Q: What does r²SCAN+rVV10 give for the band of the Hf-N stretch of N bonded to two C and Hf (3 modes per cell) at the reacting site after the step O-H* + Hf(NEtMe)4 → O-Hf(NEtMe)3* + HNEtMe on Si(100)-(2×1) with 0.5 ML OH and 0.5 ML H (one of each on every dimer, OH all on one side of the row) (1.2 nm² cell) (remark: the product may have lower forms)?
A: The intensity-weighted mean harmonic frequency is 558 cm-1 and the harmonic frequency with H replaced by D is 489 cm-1.

Q: What does PBE0-D3(BJ)//ωB97X-D3(BJ) give for the entrance-channel complex of the gas-phase Ta(CH₃)₃Cl₂ + CH₃CH₂OH → Ta(CH₃CH₂O)(CH₃)₃Cl + HCl protolysis (singlet) (remark: not checked against measurements)?
A: The enthalpy relative to the separated reactants at 298 K is -27.7 kJ/mol.

Task: estimate the PBEsol on HSE06 geometries result for Mg on Al's site next to Zr on Al's site in wurtzite AlN (space group P63mc) (charge -1, spin 1/2, about Cs symmetry, nucleus: Al with 4 N at 1.86 to 1.91 Å, 3.3 Å from the atom with the most spin, mean of 2 alike) (remark: the isotropic part lacks core polarization).
Answer: isotropic component of the aluminum-27 hyperfine interaction 10.8 MHz and ²⁷Al dipolar hyperfine coupling b (A∥ = a_iso + 2b) 1.32 MHz

Task: estimate the PW6B95-D3(BJ)//ωB97X-D3(BJ) result for the gas-phase reaction Ru(C2H5)Cp(CO)2 + Si(NH2)4 → Ru(C2H5)(NH2)(CO)2 + Si(NH2)3(cyclo[CHCHCHCHCH]) (second reactant: a molecular model of an amino group; surface modeled: silicon nitride) (remark: not checked against measurements; another of the model's groups binds in the highest saddle, which may lie too low).
Answer: H(TS) − ΣH(isolated starting reactants) at 298 K for step 1 of 2 on the singlet path 107.6 kJ/mol

Task: estimate the DD-PBE0 on HSE06 geometries result for a defect pair of a fluorine atom occupying an oxygen lattice site and an yttrium atom occupying an aluminum lattice site in α-Al₂O₃ (space group R3̄c) (charge 0, spin 1/2, about C1 symmetry, nucleus: Al with 6 O at 1.85 to 1.98 Å, 5.41 Å from the atom with the most spin) (remark: this charge is never the stable one).
Answer: ²⁷Al nuclear quadrupole coupling constant (NQCC) 2.39 MHz and site spin magnetisation (Voronoi-cell integration) 0.005 electrons

Q: What does RPBE give for Mg on Si's site near Si on Co's site in CoSi2 (space group Fm-3m) (remark: not checked against measurements)?
A: The formation energy relative to the Mg_Co substitution is -0.77 eV.

Task: estimate the HSE06 result for an iridium atom occupying a titanium lattice site in rutile TiO₂ (space group P4₂/mnm) (net spin 0 μB at charge -1 and 1 μB at charge -2) (remark: depends on the cell's size).
Answer: charge-state transition level (1-/2-) referenced to the VBM 3.06 eV and charge-state transition level (1-/2-) under the CBM 0.36 eV

Q: What does HSE06 on r²SCAN geometries give for an O atom (bonded to 2 Ga and 1 Zn; 3.88 Å from the defect) at an O vacancy (charge +2; the missing O was bonded to 2 In and 1 Zn; nearest metals In at 1.7 Å, In at 2.4 Å, Zn at 2.8 Å, Ga at 3.1 Å and Zn at 3.5 Å) in amorphous 2:1:2 indium-gallium-zinc oxide (remark: such values missed their lab check; a learned potential made the glass)?
A: The ¹⁷O QCC (C_Q) is 4.16 MHz.

Task: estimate the rev-vdW-DF2 result for Si₂Cl₆(ads) → SiCl₂SiCl₃(ads) + Cl(ads) on Si-terminated IrSi(011), axes b < a < c, at an P precoverage of 10.2 nm⁻² (1.57 nm² cell) (remark: this method missed its lab check on clean surfaces' barriers; the saddle has no imaginary mode on a rigid slab; DFT didn't follow the whole path).
Answer: ETS − EIS, with the adsorbed reactant as initial state 0.63 eV and Ea,app (from the gas-phase reactant) 0.07 eV

Q: What does LAK on r²SCAN geometries give for an O atom (bonded to 2 Ga and 1 Zn; 3.02 Å from the defect) at an O vacancy holding one H (charge +1; as H on metal; the missing O was bonded to 1 Ga and 2 Zn; nearest metals Ga at 1.7 Å, Zn at 1.9 Å, Zn at 2.1 Å, Ga at 3.2 Å and Zn at 3.2 Å) in amorphous GaZnO_x (Ga/Zn = 1/5) (remark: such values missed their lab check; a learned potential made the glass)?
A: The ¹⁷O QCC (C_Q) is 4.07 MHz.

Q: What does r²SCAN+rVV10 give for an unsupported (101) nanosheet comprising 6 cationic layers of t-HfO₂ (P42/nmc) (indexed on a 3.6 × 3.6 × 5.2 Å cell, bare, doped with 2 La for Hf and 1 O vacancy per 45 Å² cell, dopants in the second cation layer) (remark: not checked against measurements; the doped film is only metastable)?
A: The mean change on doping in the bond vectors of cation layer 1, counted from the face near the dopants is 0.53 Å, the mean change on doping in the bond vectors of cation layer 2, counted from the face near the dopants is 0.43 Å, the mean change on doping in the bond vectors of cation layer 3, counted from the face near the dopants is 0.17 Å, the mean change on doping in the bond vectors of cation layer 4, counted from the face near the dopants is 0.07 Å, the mean change on doping in the bond vectors of cation layer 5, counted from the face near the dopants is 0.04 Å and the mean change on doping in the bond vectors of cation layer 6, counted from the face near the dopants is 0.02 Å.

Q: What does LAK with a full core hole on r²SCAN geometries give for an O atom (neighbours Ga at 1.83 Å (which has 4 O), Ga at 1.93 Å (5 O), In at 2.11 Å (5 O)) in amorphous InGaO_x (In/Ga = 1/2) (defect-free, quenched sample 7, 1 eV broadening, energy scale calibrated to ZnO's measured peak) (remark: such values missed their lab check; a learned potential made the glass)?
A: The O K-edge absorption onset at a cross section of 0.25 Mb is 532.21 eV, the center of mass of the O K-edge XAS spectrum between 528 and 548 eV is 538.88 eV, the location of the 1st of 4 maxima in the O K-edge absorption cross-section is 534.3 eV, the O K-edge XAS peak position (peak 2 of 4) is 537.2 eV, the energy of the 3rd of 4 peaks in the O K-edge XAS spectrum is 539.5 eV and the energy position of peak 4 of 4 in the O K-edge X-ray absorption near-edge structure is 545.3 eV.

Q: What does r²SCAN+rVV10 give for the band of the rock of CH3 bonded to C (mixed with the rock of CH2 bonded to two C; twist of CH2 bonded to two C; one mode per cell) at the reacting site after the step O-H* + Ru(EtCp)(dmpd) → O-Ru(EtCp)* + Hdmpd (dmpd = 2,4-dimethylpentadienyl) on HfO₂(1̄11) (monoclinic, hydroxylated, terminal OH 2.3/nm², bridging OH 2.3/nm²) (1.3 nm² cell) (remark: the product may have lower forms)?
A: The share of the assigned vibration in the band is 43 %.

Q: What does optB86b-vdW give for a bilayer of PtSSe (Se-Pt-S from the bottom) on PtS₂ in AbC AcB stacking (sites lettered from the bottom, anions in capitals, strained to a common lattice) (remark: not checked against measurements)?
A: The electrostatic potential of the top vacuum region relative to the bottom one is -412.4 mV, the wavenumber of the rigid-layer shear mode is 20.5 cm-1 and the layer-breathing mode (LBM) frequency for rigid layers is 29.1 cm-1.

Q: What does r²SCAN with a full core hole give for an O atom (neighbours Ga at 1.82 Å (which has 4 O), Ga at 1.84 Å (4 O), In at 2.24 Å (6 O); 1.98 Å from the defect) at an O vacancy (charge +2; the missing O was bonded to 1 In and 2 Ga; nearest metals Ga at 2.2 Å, Ga at 2.3 Å, In at 2.5 Å, Ga at 2.8 Å and Ga at 3.6 Å) in amorphous InGaO_x (In/Ga = 1/1) (1 eV broadening, energy scale calibrated to ZnO's measured peak) (remark: such values missed their lab check; a learned potential made the glass)?
A: The O K-edge absorption onset at a cross section of 0.25 Mb is 532.58 eV, the center of mass of the O K-edge XAS spectrum between 528 and 548 eV is 538.76 eV, the location of the 1st of 2 maxima in the O K-edge absorption cross-section is 534.6 eV and the O K-edge XAS peak position (peak 2 of 2) is 537.8 eV.

Q: What does rev-vdW-DF2//r²SCAN+rVV10 give for the reaction La(NH2)2* + F* → La vacancy + LaF(NH2)2(g) at a top La atom (originally bonded to 9 F) on LaF3(0001) (1.33 nm² cell) (remark: not checked against measurements; a state may be metastable)?
A: The ΔE_des of the etch product is 5.30 eV.

Q: What does r²SCAN+rVV10 give for a freestanding Hf₀.₅Zr₀.₅O₂ membrane with (011) faces and 8 cation layers, derived from the monoclinic P21/c polymorph (Hf and Zr in alternate planes, with 1 NH3 taken up on each face per 38 Å² cell) (remark: not checked against measurements; sensitive to the arrangement of H)?
A: The average bond length of NH₂ bonded to 2 cations on the surface with the lower vacuum level is 2.31 Å, the mean net charge per NH₂ from Bader analysis (bound to 2 cations, lower-vacuum-level face) is -0.60 e, the average bond length of 3-fold coordinated O at the surface with the lower vacuum level is 2.11 Å, the average QTAIM atomic charge of O coordinated to 3 cations at the surface with the lower vacuum level is -1.32 e, the mean bond length of OH with 1 nearest-neighbour cation at the face of lower vacuum energy is 1.96 Å and the average net Bader charge of OH with 1 cation neighbor at the lower-vacuum-level surface is -0.66 e.

Q: What does r²SCAN molecular dynamics give for one impact of a neutral 25 eV Xe atom on GaN(0001), with three Cl for every four top Ga atoms (incident along the normal, on a line that passes 1.42 Å from Cl 1.8 Å above the top and 0.16 Å from Ga 0.1 Å below the top, slab at 0 K, depths below the host's highest atom, negative above it) (remark: one trajectory, not a mean)?
A: The Ek(slab) after 482.7 fs is 6.90 eV.

Q: What does harmonic transition-state theory on RPBE//rev-vdW-DF2 give for SiH₃Cl(a) → SiH₂Cl(a) + H(a) on Si-terminated Mo₃Si(110) predosed to a coverage of 17.7 F atoms/nm² (1.35 nm² cell) (remark: the surface itself rearranges; the layer rearranges into a higher form than its reference, and a lower one may exist; the reactant is unbound in this method, so this means little)?
A: The decadic logarithm of the forward rate coefficient in s⁻¹ at 200 °C is -27.3, the decadic logarithm of the forward rate coefficient in s⁻¹ at 300 °C is -20.6 and the decadic logarithm of the forward rate coefficient in s⁻¹ at 400 °C is -15.9.

Q: What does r²SCAN-D4/SMD//B3LYP-D4 give for neutral Si–N hydrolysis of SiF₃-N(SiH₃)₂ (Si3N4 cluster model) in water (4 further explicit waters, in pure water, associative path) (remark: this method missed its lab check; ωB97M-V's Si-N barriers are far below those from measured etch rates)?
A: The Gibbs energy of activation at 25 °C taken as the largest increase from the reactants or any preceding minimum is 30.7 kJ/mol and the log₁₀(k_TST/s⁻¹) per bond (pure H₂O, 25 °C) is 7.4.

Task: estimate the r²SCAN result for interstitial C near the interface of SiO2 on the polar faces of 4H-SiC (model 3) (3.6 Å into the 4H-SiC from interface 2, the C face, (000-1), of 4H-SiC against SiO2, bonded to 1 C + 3 Si at charge +2, bonded to 1 C + 3 Si at charge -2, Fermi level at the VBM of 4H-SiC, against graphite) (remark: one site in one model; includes a wider rearrangement of the stack; not converged with the cell's size; its depth differs with its charge; not checked against measurements).
Answer: defect formation energy in charge state -2 9.17 eV

Q: What does r²SCAN give for In on Ni's site in amorphous Ni55W45 (mean over sites) (remark: a learned potential made the glass)?
A: The Bader charge on the In atom is 0.21 e, the In Bader volume is 14.7 Å3, the magnetic moment of the indium atom, m(In) is 0 μ_B and the nearest-neighbor distance of In is 2.46 Å.

Task: estimate the HSE06-D3(BJ)//r²SCAN+rVV10 result for the reaction Ge2H6(g) → Ge2H5* + H* (dissociative adsorption) at the two atoms of one dimer (bare Ge and bare Ge) on otherwise chlorine-terminated Ge(001) 2x1 surface (2.56 nm² cell) (remark: not checked against measurements).
Answer: adsorption energy before reaction, E(adsorbed) − E(separated) -1.00 eV and reaction energy relative to the separated reactants -2.09 eV

Task: estimate the RPBE//r²SCAN+rVV10 result for the etch step *TiCl2 + *Cl → TiCl3(g) (the Ti is an adatom, and takes Cl from the terrace) on Ti(0001) at a terrace loading of 3.4 Cl/nm² (1.19 nm² cell) (remark: not checked against measurements; its electronic state is in doubt; r2SCAN+rVV10's magnetism here may be an artefact; the open-shell product is less sure).
Answer: ΔE to the separated products 3.38 eV, E_des of the gaseous product 2.87 eV and product desorption energy from the most stable adsorption geometry found 3.17 eV

Task: estimate the r²SCAN result for an extra C atom in amorphous Ti35Si22N43 (in one cell, at the most stable site, with nearby atoms Ti 2.04, Ti 2.11, Ti 2.11, Ti 2.12, Ti 2.15, Ti 2.18 Å away) (remark: a most stable site has a host atom moved to another place, and a lower one may have been missed; a learned potential made the glass).
Answer: C Bader charge -2.08 e, estimated carbon partial volume v_C 7.1 Å3 and greatest distance moved by a host atom (one of the nitrogen atoms) 2.98 Å

Q: What does RPBE on rescaled r²SCAN geometries give for an excess fluorine atom in a-W₃₆Si₁₄N₅₀ (in one cell, at the most stable site, with nearby atoms Si 1.62, Si 2.47, N 2.53 Å away, without zero-point energy) (remark: not checked against measurements; the glass itself settled at a site, which makes this unsure; a most stable site has a host atom moved to another place, and a lower one may have been missed; a learned potential made the glass)?
A: The solution energy E_sol at the lowest-energy site (per atom, referenced to F₂ gas) is -3.94 eV.

Q: What does HSE06 on r²SCAN geometries give for an O atom (bonded to 4 In; 3.97 Å from the defect) at interstitial H (charge +1; as a hydroxyl; nearest metals Ga at 2.4 Å, Zn at 2.4 Å, Zn at 2.7 Å, In at 3.0 Å and In at 3.2 Å) in amorphous 3:1:1 indium-gallium-zinc oxide (remark: such values missed their lab check; a learned potential made the glass)?
A: The ¹⁷O QCC (C_Q) is -2.15 MHz.

Task: estimate the transition-state theory on PBEsol result for the Mo monomer on Al(111) with a quarter of the first-layer atoms replaced by Sn (remark: not checked against measurements; a lower route may have been missed; the adatom is metastable, as it's lower once it enters or rearranges the surface; the adatom is partly embedded, or the surface buckles under it; the added element's arrangement is assumed; the prefactor is assumed, and may be tenfold off).
Answer: hop frequency per pathway in the easiest direction at 25 °C 2.4e-08 s⁻¹, hop frequency per pathway in the easiest direction at 100 °C 0.00038 s⁻¹, hop frequency per pathway in the easiest direction at 250 °C 25 s⁻¹ and hop frequency per pathway in the easiest direction at 400 °C 13000 s⁻¹

Task: estimate the ωB97M-V/SMD//B3LYP-D4 result for the scission of the Si-N bond of Si(OH)₃-NH₂ (a Si3N4 model cluster) by HF₂⁻ in aqueous solution (no further explicit waters, etchant at 1 mol/L, associative path) (remark: this method missed its lab check; with so few waters the separated reactants lie too high, so the etchant seems too reactive).
Answer: electronic energy of the post-reaction complex with respect to the separated reactants -89.9 kJ/mol

Task: estimate the r²SCAN+rVV10 result for an O atom (in HO2; bonded to O, and to Si of the surface) of reacted O3 (split into OH (with H from the slab, on Si) and HO2 (with H from the slab, on Si)) on α-cristobalite-phase SiO₂(101) with 4.9 surface Si-H species per nm² (coverage 0.61 per nm²) (remark: other products may be lower).
Answer: bonded O–O distance 1.47 Å, O–Si(surf) bond length 1.65 Å and vertical distance above the highest heavy atom of the adsorbate-free surface 1.5 Å

Q: What does PBEsol on HSE06 geometries give for a defect pair of a germanium atom occupying a gallium lattice site and a zinc atom occupying a gallium lattice site in β-Ga₂O₃ (charge +1, spin 1/2, on the Ga site with 4 O at a mean 1.84 Å and the Ga site with 4 O at a mean 1.84 Å, about C1 symmetry, nucleus: Ga with 4 O at 1.82 to 1.87 Å, 3.23 Å from the atom with the most spin)?
A: The site spin magnetisation (Voronoi-cell integration) is -0.001 electrons.

Task: estimate the B2GP-PLYP-D3(BJ)//ωB97X-D3(BJ) result for the gas-phase dissociative electron attachment e⁻ + NbF4(OiPr) → NbF3(OiPr) + F⁻ (remark: not checked against measurements).
Answer: thermodynamic threshold energy at 0 K 2.09 eV